Computed values

crystal	space group	case	lab value	theory	calculated E_gap [eV]
RbNaTl2V2O7	P3	-	-	DFT-HSE06	3.21
Mg3Hg4Cd8SnS16	P-4m2	-	-	HSEsol	0.61
Mg2SnSiP4	Pc	-	-	r2SCAN+rVV10	1.83
BaAlGeN3	Pmn21	-	-	DFT-HSE06	3.51
CsAsS3	Immm	-	-	DFT-HSE06	2.39
Ag4(SO4)Te	P213	-	-	r2SCANh	1.82
NaLi2Sr8Cu2Si4Cl5	P2/m	-	-	DFT-HSE06	0.00
Ca7Pb2Ge7F48	R3	-	-	DFT-HSE06	5.00
Li2SrB14	P4/mbm	-	-	DFT-HSE06	0.42
CsIrO3	P63/mmc	-	-	DFT-HSE06	1.35
ZnGa2AlGeN5	P1	-	-	r2SCANh	2.86
SrCaTeSe	Pmmn	-	-	DFT-HSE06	2.37
HgBe7Te8	Pm	-	-	G0W0 with spin-orbit coupling	1.75
Hf3AsN3	R3m	-	-	DFT-HSE06	0.25
Sc2SbS	Pnma	-	-	DFT-r2SCAN	0.00
MoB6O12	R-3	-	-	DFT-HSE06	3.88
CsTh2Ni6Si6	I4/mmm	-	-	DFT-r2SCAN	0.00
Be2Si2C3	I-4m2	-	-	GW (G0W0 from r2SCAN)	1.82
NaIn3Se3	Pnnm	-	-	DFT-HSE06	1.32
Ga2Ge2AsTe	R-3m	-	-	DFT-HSE06	0.66
Zn4ScTe6	C2/m	-	-	r2SCAN+rVV10	0.23
Ag3Ge5P6	I-43m	-	band gap 0.76 eV (single crystal, p-type)	DD-RSH-CAM with spin-orbit coupling	0.84
GdCu8Mg3AlSi3Te4Se12	Pm	-	-	DFT-HSE06	1.77
Na2ZrSnTe4	P2/c	-	-	DD-r2SCANH with spin-orbit coupling	1.02
Ba16Y7PdMo8O48	I4/mmm	-	-	r2SCAN+U	0.80
Bi2Cd3OF10	P1	-	-	DD-r2SCANH with spin-orbit coupling	6.73
SrY2PO2N3	Fmm2	-	-	DFT-HSE06	2.79
HAsO3 (metaarsenic acid)	P-1	-	-	DFT-HSE06	4.92
BaAg2GeS4	I222	-	BaAg2GeS4 (tetragonal, I-42m): band gap 2.12 eV	an optimally tuned hybrid with spin-orbit coupling	2.04
Cd2SiTe4	I-4	-	-	HSE06+D3	1.90
SnSi7	P63mc	start: r²SCAN	-	GW (G0W0 from r2SCAN)	0.70
LaSbS3	R3c	-	-	HSEsol	3.15